Calculated properties

* ZrO2 in the monoclinic P21/c phase, clamped to the polar phase's (101) plane at +2% biaxial strain, in its own lowest orientation: r2SCAN+rVV10 (remark: not checked against measurements) calculated bandgap energy 4.52 eV
* α-quartz SiO2(10-10) with 7.6 vicinal silanols per nm², surface O atom (bonded to 2 Si; 1.6 Å below the surface's top heavy atom; one of 5 alike): HSE06 ΔSCF on r2SCAN+rVV10 geometries (remark: its lab check passed, but had no case like this) O 1s photoelectron peak position on a vacuum-referenced binding-energy scale calibrated with one experimental line 538.38 eV, ΔBE(O 1s) vs. the substrate peak 0.30 eV
* a-HfO2 with an OH site density of 6.7 sites/nm², reaction Hf(NMe2)4 → HfC8H24N4(H)* (in which the surface's O-H bond parts, with what it took from the surface in brackets; Hf(NMe2)4 = tetrakis(dimethylamido)hafnium) at a full inhibitor layer of pivalic acid (bound by tBuCOOH + OH* → C5H9O2* + H2O; 3.3 per nm²), less one molecule per cell,, 1.19 nm² cell: r2SCAN+rVV10 (remark: an unconfirmed saddle; one patch of a glass that a learned potential made) Bader net atomic charge of the reacting O at the saddle point -1.30 e, Bader net atomic charge of the reacting H at the saddle point 0.57 e, Bader net atomic charge of the reacting N at the saddle point -1.18 e
* OH/H-terminated Si(100)-(2×1) (one of each per dimer, all OH on the same side of the dimer row), Mo atom (bonded to 2 O and 2 Cl, and to O of the surface) of intact adsorbed MoO2Cl2, coverage 0.85 per nm²: r2SCAN ΔSCF on r2SCAN+rVV10 geometries (remark: its lab check passed, but had no case like this; its calibration, in a metal, may not carry over; at best metastable, as a reacted form is lower; less sure, as electrons probably drifted into a level that the hole pulls down; functionals disagree widely; less sure for a transition metal in a compound) Mo 3d5/2 core-level binding energy (CLBE, from the surface's pre-adsorption vacuum level, aligned to one measured peak) 235.93 eV
* rhodium silicide in Pnma, no. 62, stoichiometric crystal: r2SCAN + transition-state theory with r2SCAN vibrations (remark: this method missed its lab check on diffusion in compounds; a lower path may exist) activation energy for net-transport (non-tracer) diffusion of Si along the c axis at 300 °C 3.41 eV, log10 of the mass-transport (non-tracer) diffusion coefficient of Si along the c axis in cm²/s at 100 °C -46.0, log10 of the mass-transport (non-tracer) diffusion coefficient of Si along the c axis in cm²/s at 300 °C -29.9, log10 of the mass-transport (non-tracer) diffusion coefficient of Si along the c axis in cm²/s at 400 °C -25.5, D_0 of Si for net transport (not tracer), ∥ c 1 cm²/s, ΔV* for Si diffusion ∥ c (net transport, not tracer) 0.18 atomic volumes
* β-phase Si3N4 (0001) surface with areal densities of 6.0 NH2/nm² and 6.0 NH/nm², band of the antisymmetric Si-N stretch of NH bonded to two Si (one mode per cell) at the reacting site before the step N-H* + Hf(NEtMe)4 → N-Hf(NEtMe)3* + HNEtMe, 1.5 nm² cell: r2SCAN+rVV10 mean length of the bonds involved in the stretch 1.709 Å, axial component of the bond's Cartesian interatomic force constant 20.4 eV/Å²
* bare, unpassivated amorphous InGaZnO4, C atom (bonded to 3 H and N; C-N 1.47 Å) of intact adsorbed (3-dimethylaminopropyl)dimethylindium, coverage 0.86 per nm²: r2SCAN on r2SCAN+rVV10 geometries (remark: one small patch, and a learned potential made the glass; partly dissociated, with a bond stretched by over 18%; at best metastable, as a reacted form is lower) Q_Bader of C (ground state) 0.25 e, Bader charge on C in the core-hole state, including the charge of the hole -0.80 e, adsorbate's uptake of Bader electrons in response to core ionisation (overstates the charge transfer) 0.13
* the gas-phase reaction Ba(allyl)2 → Ba(allyl) + allyl: a collision-limit estimate on CCSD(T)//PBE0-D3(BJ) (remark: not checked against measurements; the program warned about an electronic state) log₁₀ of the upper-bound high-pressure-limit rate coefficient in s⁻¹ at 200 °C -6.9, log₁₀ of the upper-bound high-pressure-limit rate coefficient in s⁻¹ at 300 °C -2.4, log₁₀ of the upper-bound high-pressure-limit rate coefficient in s⁻¹ at 400 °C 0.7
* gas-phase dissociation InMe(OiPr)⁺ → In(OiPr) + CH3⁺: ωB97M-V//ωB97X-D3(BJ) (remark: not checked against measurements) ΔE of dissociation at 0 K 4.06 eV
* the gas-phase ion-pair formation e⁻ + AsH(tBu) → AsH⁻ + tBu⁺ + e⁻: PBE0-D3(BJ)//ωB97X-D3(BJ) (remark: not checked against measurements) thermochemical threshold at 0 K 7.86 eV
* gallium phosphide, point defect Co_Ga, in its lowest form at each charge: DFT-HSE06 (remark: not checked against measurements) (-/0) thermodynamic transition level above the valence band edge 0.11 eV, dε(0/-1)/dP, referenced to the VBM 4 meV/GPa, linear pressure coefficient of E_CBM − ε(0/-1) -24 meV/GPa [lab value: GaP (F-43m): defect level above the valence band 0.41 eV (for Co, acceptor, Ga site)]
* fluorine substituting for oxygen in amorphous indium gallium zinc oxide (In:Ga:Zn = 2:1:2), at an O site originally bonded to Zn at 1.88 Å, Ga at 2.07 Å, In at 2.16 Å, In at 2.34 Å: DFT-HSE06 (remark: a learned potential made the glass; not checked against measurements; one site in one model) (-/+) thermodynamic transition level below the conduction band edge -0.58 eV
* decomposition of surface-bound CO2 to surface-bound CO and oxygen adatom on Rh(111): optB88-vdW//rev-vdW-DF2 (remark: not checked against measurements) reaction energy relative to isolated adsorbed species, without coadsorbate interactions -0.86 eV
* tungsten in Im-3m, no. 229, Pt_W at the unstable stacking fault along the 1/2[11-1] slip path on (112): DFT-r2SCAN net atomic charge of Pt from Bader analysis, site nearest the fault plane -1.27 e, nearest-neighbour distance of Pt at the site closest to the fault plane 2.681 Å, Q_Bader(Pt), far from the fault -1.29 e, nearest-neighbor distance of Pt far from the fault 2.78 Å, relaxation volume far from the fault -0.3 Å³
* intermediate in the aqueous cleavage of the Al-Sb bond of Al(OH)2(H2O)-SbH2 (a cluster model of AlSb) by water, 3 further explicit waters, in pure water, hydrolysis; at this point: with the bond broken and no new group other than water on the metal: B3LYP-D4/C-PCM internuclear distance of the scissile Al–Sb bond to the leaving group 4.166 Å
* (Zn, Hf)-codoped w-GaN with Zn on 25% and Hf on 25% of cation sites, stress-free, one quasi-random Ga24Zn12Hf12N48 cell, single domain: DFT-HSE06 (remark: not checked against measurements) piezoelectric coefficient e33 2.48 C/m2, piezoelectric coefficient e31 -0.46 C/m2, piezoelectric coefficient e15 -0.23 C/m2, piezoelectric modulus e31,f of a laterally clamped film -1.90 C/m2
* the reaction CH2NH2* → CH2* + NH2* on Ni-terminated δ-Ni2Si(100) (axes b < a < c): r2SCAN+rVV10//rev-vdW-DF2 (remark: the same calculation in rev-vdW-DF2 missed its lab check) transition-state energy relative to the adsorbed reactant 1.22 eV
* gas-phase dissociative ionization e⁻ + HfEt(NMe2) → HfEt + NMe2⁺ + 2 e⁻: r2SCAN-D4//ωB97X-D3(BJ) (remark: not checked against measurements; the spin-orbit correction may lower a closed shell slightly too much; a ground state's spin is unsure; the ion is taken intact, though it has a lower isomer) thermochemical threshold at 0 K 12.53 eV
* non-polar orthorhombic (Pbcn) HfO2 with Ti on 6.25% of the cation sites, stress-free, one quasi-random Hf30Ti2O64 cell: r2SCAN+rVV10 volume per cation site 36.02 Å³
* reaction MoO2(acac)2(g) + CH3CH2OH(g) → Mo(s) + 5 CH2CHOH(g) + 2 CO(g), acac: acetylacetonate: optB88-vdW//rev-vdW-DF2 (remark: this method missed its lab check, putting depositions too far uphill) electronic energy change of the reaction, ΔE 8.54 eV, reaction Gibbs energy at 200 °C with all gaseous species at partial pressures of 1 bar 4.25 eV, reaction Gibbs energy at 300 °C with all gaseous species at partial pressures of 1 bar 3.43 eV, reaction Gibbs energy at 400 °C with all gaseous species at partial pressures of 1 bar 2.61 eV
* gaseous ZrF4⁻, doublet, anion of: zirconium tetrafluoride: ωB97X-D3(BJ) ZPE 0.178 eV, lowest harmonic frequency 81 cm⁻¹, highest normal-mode frequency (harmonic) 554 cm⁻¹
* amorphous multicomponent oxide with In, Ga and Zn cations in a mole ratio of 4:2:3, Zn atom (bonded to 3 O and 1 H; to 4 O without the defect; 2.07 Å from the defect) at an O vacancy holding one H (charge +1; as H on metal; the missing O was bonded to 2 In and 1 Zn; nearest metals In at 2.0 Å, Zn at 2.1 Å, In at 2.1 Å, Ga at 3.5 Å and In at 3.5 Å): DFT-r2SCAN (remark: such values missed their lab check; a learned potential made the glass) ⁶⁷Zn NQCC (C_Q) 53.0 MHz, η_Q 0.27
* the Σ77 (645)[11-2] symmetric tilt grain boundary in fcc Cu: r2SCAN + Landauer transport (remark: this method missed its lab check) RA product 0.197 fΩ m², average reflection probability R 18.0 %, Landauer G/A 0.9164 ×10¹⁵ S/m²
* Sn-doped antipolar o-ZrO2 (Pbca) with Sn on 3.12% of cation sites and 3.12% of O sites vacant without charge compensation, stress-free, one quasi-random Zr31SnO62 cell: DFT-r2SCAN (remark: not checked against measurements) shortest edge length of the pseudo-cubic unit cell 5.028 Å, b_pc (a_pc ≤ b_pc ≤ c_pc) 5.117 Å, longest pseudocubic lattice parameter 5.276 Å
* surface reaction Al(CH3)3(ads) + RuF5(ads) → Al(CH3)3F(ads) + RuF4(ads) on Ru(0001): optB88-vdW//rev-vdW-DF2 (remark: the same calculation in rev-vdW-DF2 missed its lab check; a lower path, on which other bonds change too, may exist; no saddle, as the path falls straight to the products; further bonds break past the saddle) proposed-path barrier height with the reactants adsorbed far apart as the zero of energy 0.27 eV
* gas-phase dissociation MgCl(NEt2)⁺ → Mg(NEt2)⁺ (rearranged) + Cl: ωB97M-V//ωB97X-D3(BJ) (remark: not checked against measurements) ΔE of dissociation at 0 K 4.08 eV
* the gas-phase dissociative ionization e⁻ + RhHF2 → RhF2 + H⁺ + 2 e⁻: CCSD(T)//ωB97X-D3(BJ) (remark: not checked against measurements) thermochemical threshold at 0 K 15.71 eV
* 3C-SiC in F-43m, Mo on Si's site, in its lowest form at each charge: DFT-r2SCAN (remark: not checked against measurements) minimum principal component of the elastic dipole tensor, charge state +1, Fermi level at the valence band maximum (positive for expansion) 7.8 eV, middle of the three eigenvalues of the elastic dipole P, charge state q = +1, Fermi level pinned at the VBM, P > 0 for expansion 7.8 eV, elastic dipole tensor, max. principal value (q = +1, E_F at VBM, > 0 for expansion) 10.7 eV
* H⁻ + CHF2OCH2⁺ ion-pair channel of gas-phase CHF2OCH3 under electron impact, parent molecule: difluoromethyl methyl ether: ωB97M-V//ωB97X-D3(BJ) (remark: not checked against measurements) thermochemical threshold at 0 K 11.16 eV
* Al/Sc-terminated Al3Sc(111) with adsorbed cyclo-CCCHCHCH: rev-vdW-DF2 q_ads (Bader) -2.07 e, work function change upon adsorption at one adsorbate per 1.16 nm² -0.04 eV, highest harmonic wavenumber of the adsorbate 3114 cm⁻¹
* removal of one chlorine atom from an isolated SiCl2BrI molecule to leave SiClBrI: PBE0-D3(BJ)//ωB97X-D3(BJ) (remark: not checked against measurements) bond cleavage energy at 0 K 4.36 eV
* amorphous multicomponent oxide with In, Ga and Zn cations in a mole ratio of 1:1:2, Zn atom (bonded to 5 O; to 4 O without the defect; 2.05 Å from the defect) at an O vacancy (charge +2; the missing O was bonded to 1 In and 3 Zn; nearest metals Zn at 2.0 Å, Zn at 2.0 Å, Zn at 2.3 Å, In at 2.4 Å and In at 3.3 Å): DFT-r2SCAN (remark: not checked against measurements; a learned potential made the glass; includes a lasting rearrangement of the glass; without the cell's charged background, about 0.2 eV higher per unit of positive charge; with the core hole its sign may differ) Zn 1s binding energy shift without final-state effects, relative to the Zn average in the defect-free film -0.24 eV, initial-state contribution to the Zn 1s binding energy shift, referenced to the same atom with no defect present -0.53 eV